In experiments on unstrained CaSnO3 (Pnma), the static permittivity is 14 (ceramic). DFT (r2SCAN) gives calcium stannate (#148) ((0001) biaxial strain, ε = -1%) a static k value of 10.
r2SCAN+D3(BJ)-ATM gives Mg$_2$Zn$_3$Te$_5$ (#139) a formation energy of -0.5 eV/atom.
r2SCAN+D3(BJ) predicts that GaAl$_4$PN$_4$ (#1) has a ⟨ε$_∞$⟩ of 5.508 and a static refractive index n(0) averaged over directions of 2.347.
DFT-PBEsol gives Cu$_2$SiSTeSe (#4) a calculated smallest valence-to-conduction band gap at the same k-point of 0.761 eV.
WC predicts that Tl$_2$PtBr$_4$Cl$_2$ (#139) has an average volume per atom of 27 A^3/atom.
PET-MAD-S 1.6 (machine-learned potential) gives Hf$_6$Se$_5$S (#189) an average volume per atom of 19 A^3/atom.
DFT-PBEsol gives In2TaNbO8 (P2) (+1.5% biaxial strain in the (010) plane, other dimensions held) a calculated E$_{gap}$ of 3.2 eV.
r2SCAN+SOC predicts that Nb6PtGa (Pm-3) (on the lattice of Mo6PtGa) has a N(E) within ~0.2 eV of E$_F$ of 1.317 states/eV per atom.
PET-OMat-S (machine-learned potential) predicts that Cu$_2$AgB (#160) has a bulk elastic modulus of 118 GPa.
DFT (LDA) gives Sr$_2$PdAuN (#123) an average volume per atom of 21 A^3/atom.
DFT (r2SCAN) gives BaCa (#65) a N(E) within ~0.2 eV of E$_F$ of 1.303 states/eV per atom, an average Fermi velocity of 2.743 10⁵ m/s and a Drude ħω_p (rms average over x, y and z) of 2.482 eV.
DFT-PBEsol predicts that NbWIr$_6$ (#187) has an elastic stiffness coefficient c$_{33}$ of 714.6 GPa, an elastic stiffness coefficient c$_{44}$ of 188.7 GPa, a Poisson's ratio ν$_H$ in the Hill approximation of 0.256, a speed of sound (longitudinal, polycrystalline) of 5.628 km/s, a polycrystalline transverse sound velocity of 3.221 km/s and a Debye temperature (elastic) of 437.5 K.
PET-OMat-S (machine-learned potential) predicts that BaSrCa2Ni4Si4 (I4mm) has a G$_H$ of 26.65 GPa, a VRH Young's modulus of 63.70 GPa, a largest normal-mode wavenumber at the simulation cell's Brillouin-zone center of 343.1 cm⁻¹, an energy of mixing ΔE$_{mix}$ (reference states: BaCaNi$_2$Si$_2$ and SrCaNi$_2$Si$_2$, both in space group P4mm) of 1.472 meV/atom, a Poisson's ratio ν$_H$ in the Hill approximation of 0.195 and a speed of sound (longitudinal, polycrystalline) of 4.153 km/s.
DFT (LDA) predicts that V$_2$Ta$_3$ (#166) has a N(E) within ~0.2 eV of E$_F$ of 1.524 states/eV per atom.
DFT (r2SCAN) gives MoCo (#51) (remark: without LO-TO splitting) a top zone-centre optical mode of 259 cm⁻¹.
hybrid DFT (HSE06) predicts that SrHg$_2$Ge$_2$ (#139) (with the lattice vectors of SrHg$_2$In$_2$) (remark: without LO-TO splitting) has a top zone-centre optical mode of 115 cm⁻¹.